## ordered Cd₀.₂₅Hg₀.₇₅Te (112̄0) surface (#160), 9.2 Å thin film
DFT (LDA) results
remark: doubtful: it includes the strain energy of another functional's geometry
surface energy: 0.4 J m-2

## Te₂Zr (110) surface (#12), 10.7 Å thin film
TM results
remark: doubtful: it includes the strain energy of another functional's geometry
surface energy: 0.8 J m-2

## Zr2Ir (I4/mcm), (101) surface, 8.5 Å film
DFT (LDA) results
remark: doubtful: it includes the strain energy of another functional's geometry
surface energy: 2.0 J m-2

## ordered MgS₀.₂Se₀.₈ (010) surface (#71), 10.8 Å thin film
rVV10 results
remark: doubtful: it includes the strain energy of another functional's geometry
surface energy: 0.5 J m-2

## InLaMgSr (110) surface (#99), 8.4 Å thin film
DFT (PBEsol) results
surface energy: 0.7 J m-2

## Nb3MoRu2 (Cmmm), (100) surface, 8.9 Å film
r²SCAN-L results
remark: doubtful: it includes the strain energy of another functional's geometry
surface energy: 2.4 J m-2

## Nb2Ni7 (C2/m), (001) surface, 5.9 Å film
DFT (r2SCAN) results
surface energy: 2.6 J m-2

## VMoAs4 (Cm), (010) surface, 6.5 Å film
PET-OMat-S (machine-learned potential) results
surface energy: 1.3 J m-2

## Ag₂FeLa₅ (100) surface (#55), 9.1 Å thin film
DFT (LDA) results
remark: doubtful: it includes the strain energy of another functional's geometry
surface energy: 0.8 J m-2

## Ga₂Ge₂O₇ (010) surface (#14), 14.6 Å thin film
hybrid DFT (HSE06) results
surface energy: 1.0 J m-2

## Bi₂Ni (110) surface (#205), 6.9 Å thin film
DFT (LDA) results
remark: doubtful: it includes the strain energy of another functional's geometry
surface energy: 0.7 J m-2

## CaZrIr2 (P4/mmm), (110) surface, 9.1 Å film
r²SCAN+SOC results
surface energy: 1.7 J m-2

## F₄KMoNaO₂ (100) surface (#129), 12.0 Å thin film
DFT (LDA) results
remark: doubtful: it includes the strain energy of another functional's geometry
surface energy: 0.1 J m-2

## Al₄Mo₂Sc (101) surface (#139), 12.3 Å thin film
DFT (LDA) results
remark: doubtful: it includes the strain energy of another functional's geometry
surface energy: 2.0 J m-2

## AlFe₂Pt₃ (010) surface (#65), 11.7 Å thin film
DFT (r2SCAN) results
remark: doubtful: it includes the strain energy of another functional's geometry
surface energy: 2.0 J m-2

## ordered CoGe₀.₂Si₀.₈ (110) surface (#83), 4.5 Å thin film
PET-OMat-S (machine-learned potential) results
surface energy: 1.8 J m-2

## GeSiTiZr (010) surface (#6), 12.9 Å thin film
DFT (r2SCAN) results
surface energy: 1.7 J m-2

## Mg3Ir2Cu (Cmmm), (100) surface, 6.4 Å film
DFT (LDA) results
remark: doubtful: it includes the strain energy of another functional's geometry
surface energy: 2.0 J m-2

## Fe₂Ni (001) surface (#63), 6.8 Å thin film
PET-OMat-S (machine-learned potential) results
surface energy: 2.4 J m-2

## Ag₂Cr₂Se₆Ti (101̄1) surface (#162), 8.3 Å thin film
hybrid DFT (HSE06) results
remark: doubtful: it includes the strain energy of another functional's geometry
surface energy: 0.5 J m-2

## full-Heusler AuBiSr₂ (110) surface, 5.6 Å thin film
hybrid DFT (HSE06) results
surface energy: 0.5 J m-2

## FeSSe (001) surface (#198), 5.5 Å thin film
r²SCAN+rVV10 results
surface energy: 1.3 J m-2

## CaZn (R-3m), (11-20) surface, 10.9 Å film
HSEsol results
remark: doubtful: it includes the strain energy of another functional's geometry
surface energy: 0.8 J m-2

## Au₄Cu₄Ge (001) surface (#139), 7.5 Å thin film
HISS results
remark: doubtful: it includes the strain energy of another functional's geometry
surface energy: 1.0 J m-2